First-principles data

PBEsol ΔSCF on HSE06 geometries predicts that a Si atom (bonded to 1 O at 1.64 Å and 3 Si at 2.31 to 2.33 Å; 2.0 Å into the Si from the interface) in a stack of model 2 of the SiO₂/Si(110) interface (remark: atoms' shifts narrowly missed their lab check; one small model of the interface; the frozen core made Si's shifts 12% too large in test molecules) has a ΔBE(Si 2p) vs. the mean in the Si interior of 0.58 eV, an initial-state (IS) term of the Si 2p core-level shift (CLS) with the mean line inside the Si taken as zero of 0.20 eV and a total minus initial-state Si 2p core-level shift (both relative to the mean line inside the Si) of 0.38 eV.